Computed values

- AlAu2Y [Fm-3m, #225]: LDA E_form -0.80 eV atom⁻¹
- Hf2AlN MAX phase [P63/mmc]: HSE06 (remark: doubtful: it includes the strain energy of another functional's geometry) E_form -1.13 eV atom⁻¹
- CCl2La2 [P-3m1, #164]: SevenNet-l3i5+D3(BJ) (machine-learned potential) E_form -1.51 eV atom⁻¹
- Cs5F4Br [C2/m]: HSE06 E_form -2.52 eV atom⁻¹